pristine TiN(100) compared to amorphous Si$_{3}$N$_{4}$ bearing NH$_{2}$ (4.3 nm⁻²) and NH (4.3 nm⁻²), initial uptake of tricarbonyl(trimethylenemethane)ruthenium after the inhibitor hexanethiol (100 Pa; a layer with a one-molecule gap in each cell wherever it stays), gas-phase precursor at a pressure of 10 Pa / transition-state theory on rev-vdW-DF2//r²SCAN+rVV10 (no better than guessing on published processes) (remark: this method missed its lab check on sticking probabilities; first steps on ideal surfaces, not a film's selectivity; one patch of a glass that a learned potential made; the limits are for a further step that takes 1 s or no time; the slab has a lower form; this approach missed its lab check on selectivity; uptake on Si3N4 is rough; uptake on TiN(100) is rough) / lower limit of log10 of the uptake rate on TiN(100) over that on Si3N4 (150 °C): -29.9 / lower limit of log10 of the uptake rate on TiN(100) over that on Si3N4 (250 °C): -24.6 / lower limit of log10 of the uptake rate on TiN(100) over that on Si3N4 (350 °C): -20.9 / upper limit of log10 of the uptake rate on TiN(100) over that on Si3N4 (150 °C): -17.0 / upper limit of log10 of the uptake rate on TiN(100) over that on Si3N4 (250 °C): -12.8 / upper limit of log10 of the uptake rate on TiN(100) over that on Si3N4 (350 °C): -11.1
(CH₃)₂NNH₂* → CH₃N(CH₂)NH₂* + H* on Ir(111) precovered with 11.6 F/nm², supercell area of 1.03 nm² / optB88-vdW//rev-vdW-DF2 (remark: the same calculation in rev-vdW-DF2 missed its lab check on clean surfaces' barriers; any barrier to entering the layer is left out) / energy of the transition state relative to the gas-phase reactant: -3.54 eV